Calculated properties

When the H_i-S_N complex in GaN (gallium nitride) (minimum-energy configuration at every charge state) is calculated with r2SCAN (remark: the pair may not be bound; not checked against measurements), the minimum eigenvalue of the elastic dipole tensor P(q = +2), electron chemical potential at the VBM (positive for a defect that expands the host) is 18.4 eV, the middle principal elastic dipole moment at charge +2, Fermi level at VBM (sign convention: positive expands the crystal) is 21.7 eV and the highest principal component of the elastic dipole tensor, P_max (charge state +2, Fermi level at the valence band maximum, positive for expansion of the host) is 25.3 eV.
We ran DD-r2SCAN on the C_i-B_C complex in cubic diamond (carbon) (minimum-energy configuration at every charge state) and found that its lowest principal elastic dipole moment at charge 0 (positive sign: defect expands the lattice) is 14.8 eV, its P_2 (q = 0), elastic dipole tensor eigenvalue with P_1 ≤ P_2 ≤ P_3 (positive for expansion) is 21.2 eV and its largest principal value of the elastic dipole tensor in charge state 0 (positive for lattice expansion) is 64.9 eV.
When the Va_O-C_N complex in sinoite (disilicon dinitride oxide) (minimum-energy configuration at every charge state) is calculated with HSE06 (remark: the supercell may bias an open shell's anisotropy; not checked against measurements), the lowest principal elastic dipole moment at charge 0 (positive sign: defect expands the lattice) is -15.0 eV, the P_2 (q = 0), elastic dipole tensor eigenvalue with P_1 ≤ P_2 ≤ P_3 (positive for expansion) is -1.4 eV and the largest principal value of the elastic dipole tensor in charge state 0 (positive for lattice expansion) is 3.0 eV.
When F on O's site next to Ti on Mg's site in MgO (Fm-3m) (in its lowest form at each charge) is calculated with DD-r2SCAN (remark: the supercell may bias an open shell's anisotropy; not checked against measurements), the minimum eigenvalue of the elastic dipole tensor P(q = +1), electron chemical potential at the VBM (positive for a defect that expands the host) is 6.1 eV, the middle principal elastic dipole moment at charge +1, Fermi level at VBM (sign convention: positive expands the crystal) is 6.4 eV and the highest principal component of the elastic dipole tensor, P_max (charge state +1, Fermi level at the valence band maximum, positive for expansion of the host) is 6.4 eV.
When the Li_i-Cu_Ga complex in GaAs (gallium arsenide) (minimum-energy configuration at every charge state) is calculated with r2SCAN, the lowest principal elastic dipole moment at charge 0 (positive sign: defect expands the lattice) is -3.5 eV, the P_2 (q = 0), elastic dipole tensor eigenvalue with P_1 ≤ P_2 ≤ P_3 (positive for expansion) is 2.4 eV and the largest principal value of the elastic dipole tensor in charge state 0 (positive for lattice expansion) is 2.6 eV.
We ran r2SCAN on the Hf_Ga-Be_Ga complex in beta-gallium oxide (C2/m, monoclinic) (minimum-energy configuration at every charge state) (remark: the supercell may bias an open shell's anisotropy; not checked against measurements) and found that its minimum eigenvalue of the elastic dipole tensor P(q = +1), electron chemical potential at the VBM (positive for a defect that expands the host) is -0.2 eV, its middle principal elastic dipole moment at charge +1, Fermi level at VBM (sign convention: positive expands the crystal) is 0.5 eV and its highest principal component of the elastic dipole tensor, P_max (charge state +1, Fermi level at the valence band maximum, positive for expansion of the host) is 2.3 eV.
When F on O's site next to Ga on Al's site in α-Al2O3 (R-3c) (in its lowest form at each charge) is calculated with r2SCAN (remark: not checked against measurements), the minimum eigenvalue of the elastic dipole tensor P(q = -1), electron chemical potential at the VBM (positive for a defect that expands the host) is 12.4 eV, the middle principal elastic dipole moment at charge -1, Fermi level at VBM (sign convention: positive expands the crystal) is 26.8 eV and the highest principal component of the elastic dipole tensor, P_max (charge state -1, Fermi level at the valence band maximum, positive for expansion of the host) is 29.7 eV.
We ran r2SCAN on the Va_O-Zn_Cu complex in cuprite cuprous oxide (minimum-energy configuration at every charge state) (remark: the supercell may bias an open shell's anisotropy; not checked against measurements) and found that its lowest principal elastic dipole moment at charge 0 (positive sign: defect expands the lattice) is -12.7 eV, its P_2 (q = 0), elastic dipole tensor eigenvalue with P_1 ≤ P_2 ≤ P_3 (positive for expansion) is -12.4 eV and its largest principal value of the elastic dipole tensor in charge state 0 (positive for lattice expansion) is -12.0 eV.
We ran HSE06 on the Zn_Al-Ca_Al complex in AlN (aluminum nitride) (minimum-energy configuration at every charge state) (remark: not checked against measurements) and found that its minimum eigenvalue of the elastic dipole tensor P(q = -1), electron chemical potential at the VBM (positive for a defect that expands the host) is 11.0 eV, its middle principal elastic dipole moment at charge -1, Fermi level at VBM (sign convention: positive expands the crystal) is 27.0 eV and its highest principal component of the elastic dipole tensor, P_max (charge state -1, Fermi level at the valence band maximum, positive for expansion of the host) is 27.1 eV.
We ran r2SCAN on the Sb_Sn-N_O complex in rutile tin dioxide (P42/mnm, tetragonal) (minimum-energy configuration at every charge state) (remark: not checked against measurements) and found that its lowest principal elastic dipole moment at charge 0 (positive sign: defect expands the lattice) is -0.9 eV, its P_2 (q = 0), elastic dipole tensor eigenvalue with P_1 ≤ P_2 ≤ P_3 (positive for expansion) is -0.8 eV and its largest principal value of the elastic dipole tensor in charge state 0 (positive for lattice expansion) is 0.3 eV.
We ran HSE06 on the Sc_Hf-C_O complex in ordered Hf0.5Zr0.5O2 (Pc, monoclinic) (chemically ordered alloy, most stable configuration at every charge state) (remark: the pair may not be bound; not checked against measurements) and found that its minimum eigenvalue of the elastic dipole tensor P(q = -3), electron chemical potential at the VBM (positive for a defect that expands the host) is 5.8 eV, its middle principal elastic dipole moment at charge -3, Fermi level at VBM (sign convention: positive expands the crystal) is 19.1 eV and its highest principal component of the elastic dipole tensor, P_max (charge state -3, Fermi level at the valence band maximum, positive for expansion of the host) is 20.2 eV.
We ran r2SCAN on the W_Hf-C_O complex in monoclinic hafnium oxide (P21/c, monoclinic) (minimum-energy configuration at every charge state) (remark: not checked against measurements) and found that its lowest principal elastic dipole moment at charge 0 (positive sign: defect expands the lattice) is -2.6 eV, its P_2 (q = 0), elastic dipole tensor eigenvalue with P_1 ≤ P_2 ≤ P_3 (positive for expansion) is -1.9 eV and its largest principal value of the elastic dipole tensor in charge state 0 (positive for lattice expansion) is 2.8 eV.
We ran HSE06 on the F_O-Ag_Zn complex in ZnO (zinc oxide) (minimum-energy configuration at every charge state) (remark: not checked against measurements) and found that its minimum eigenvalue of the elastic dipole tensor P(q = +1), electron chemical potential at the VBM (positive for a defect that expands the host) is 6.2 eV, its middle principal elastic dipole moment at charge +1, Fermi level at VBM (sign convention: positive expands the crystal) is 10.6 eV and its highest principal component of the elastic dipole tensor, P_max (charge state +1, Fermi level at the valence band maximum, positive for expansion of the host) is 14.2 eV.
We ran r2SCAN on the Al_Ge-Al_Ge complex in rutile germanium dioxide (P42/mnm, tetragonal) (minimum-energy configuration at every charge state) (remark: the pair may not be bound; not checked against measurements) and found that its minimum eigenvalue of the elastic dipole tensor P(q = -2), electron chemical potential at the VBM (positive for a defect that expands the host) is -0.9 eV, its middle principal elastic dipole moment at charge -2, Fermi level at VBM (sign convention: positive expands the crystal) is 0.9 eV and its highest principal component of the elastic dipole tensor, P_max (charge state -2, Fermi level at the valence band maximum, positive for expansion of the host) is 1.1 eV.
We ran HSE06 on Zn_Al in rhombohedral perovskite lanthanum aluminate (minimum-energy configuration at every charge state) (remark: rough, as the host's stress is far from linear; not checked against measurements) and found that its minimum eigenvalue of the elastic dipole tensor P(q = -1), electron chemical potential at the VBM (positive for a defect that expands the host) is 10.9 eV, its middle principal elastic dipole moment at charge -1, Fermi level at VBM (sign convention: positive expands the crystal) is 12.7 eV and its highest principal component of the elastic dipole tensor, P_max (charge state -1, Fermi level at the valence band maximum, positive for expansion of the host) is 12.7 eV.
We ran DD-r2SCAN on the Va_Ge-In_Ge complex in Ge (germanium) (minimum-energy configuration at every charge state) and found that its lowest principal elastic dipole moment at charge 0 (positive sign: defect expands the lattice) is -15.6 eV, its P_2 (q = 0), elastic dipole tensor eigenvalue with P_1 ≤ P_2 ≤ P_3 (positive for expansion) is -5.9 eV and its largest principal value of the elastic dipole tensor in charge state 0 (positive for lattice expansion) is -0.5 eV.
We ran HSE06 on Mg on Si's site next to Ti on Si's site in beta-Si3N4 (P63/m) (in its lowest form at each charge) (remark: not checked against measurements) and found that its minimum eigenvalue of the elastic dipole tensor P(q = -2), electron chemical potential at the VBM (positive for a defect that expands the host) is 20.8 eV, its middle principal elastic dipole moment at charge -2, Fermi level at VBM (sign convention: positive expands the crystal) is 24.9 eV and its highest principal component of the elastic dipole tensor, P_max (charge state -2, Fermi level at the valence band maximum, positive for expansion of the host) is 36.3 eV.
We ran HSE06 on the H_i-Ti_Si complex in 4H-silicon carbide (minimum-energy configuration at every charge state) (remark: not checked against measurements) and found that its minimum eigenvalue of the elastic dipole tensor P(q = -1), electron chemical potential at the VBM (positive for a defect that expands the host) is 10.7 eV, its middle principal elastic dipole moment at charge -1, Fermi level at VBM (sign convention: positive expands the crystal) is 10.7 eV and its highest principal component of the elastic dipole tensor, P_max (charge state -1, Fermi level at the valence band maximum, positive for expansion of the host) is 12.7 eV.
We ran HSE06 on the Sn_Si-Pt_Si complex in Si (silicon) (minimum-energy configuration at every charge state) (remark: the spin is unsure) and found that its lowest principal elastic dipole moment at charge 0 (positive sign: defect expands the lattice) is -1.1 eV, its P_2 (q = 0), elastic dipole tensor eigenvalue with P_1 ≤ P_2 ≤ P_3 (positive for expansion) is 0.9 eV and its largest principal value of the elastic dipole tensor in charge state 0 (positive for lattice expansion) is 16.7 eV.
We ran r2SCAN on La on Ca's site next to Na on Ca's site in CaF2 (Fm-3m) (in its lowest form at each charge) (remark: the supercell may bias an open shell's anisotropy; not checked against measurements) and found that its minimum eigenvalue of the elastic dipole tensor P(q = +1), electron chemical potential at the VBM (positive for a defect that expands the host) is 3.7 eV, its middle principal elastic dipole moment at charge +1, Fermi level at VBM (sign convention: positive expands the crystal) is 8.1 eV and its highest principal component of the elastic dipole tensor, P_max (charge state +1, Fermi level at the valence band maximum, positive for expansion of the host) is 8.3 eV.
We ran HSE06 on the Mg_Si-Ge_Si complex in α-quartz silica (P3221, trigonal) (minimum-energy configuration at every charge state) (remark: the supercell may bias an open shell's anisotropy; not checked against measurements) and found that its minimum eigenvalue of the elastic dipole tensor P(q = -1), electron chemical potential at the VBM (positive for a defect that expands the host) is -0.9 eV, its middle principal elastic dipole moment at charge -1, Fermi level at VBM (sign convention: positive expands the crystal) is 2.0 eV and its highest principal component of the elastic dipole tensor, P_max (charge state -1, Fermi level at the valence band maximum, positive for expansion of the host) is 7.9 eV.
We ran DD-r2SCAN on the Si_B-C_N complex in cubic boron nitride (minimum-energy configuration at every charge state) (remark: not checked against measurements) and found that its lowest principal elastic dipole moment at charge 0 (positive sign: defect expands the lattice) is 21.4 eV, its P_2 (q = 0), elastic dipole tensor eigenvalue with P_1 ≤ P_2 ≤ P_3 (positive for expansion) is 21.4 eV and its largest principal value of the elastic dipole tensor in charge state 0 (positive for lattice expansion) is 22.0 eV.
We ran HSE06 on the F_O-Al_Sc complex in cubic scandium oxide (Ia-3, cubic) (minimum-energy configuration at every charge state) (remark: not checked against measurements) and found that its minimum eigenvalue of the elastic dipole tensor P(q = -1), electron chemical potential at the VBM (positive for a defect that expands the host) is -6.4 eV, its middle principal elastic dipole moment at charge -1, Fermi level at VBM (sign convention: positive expands the crystal) is -1.5 eV and its highest principal component of the elastic dipole tensor, P_max (charge state -1, Fermi level at the valence band maximum, positive for expansion of the host) is -0.6 eV.
When Sc on Ga's site in CuAu-I ordered InGaAs2 (P-4m2) (an ordered alloy, in its lowest form at each charge) is calculated with DD-r2SCAN (remark: not checked against measurements), the lowest principal elastic dipole moment at charge 0 (positive sign: defect expands the lattice) is 3.4 eV, the P_2 (q = 0), elastic dipole tensor eigenvalue with P_1 ≤ P_2 ≤ P_3 (positive for expansion) is 5.4 eV and the largest principal value of the elastic dipole tensor in charge state 0 (positive for lattice expansion) is 5.4 eV.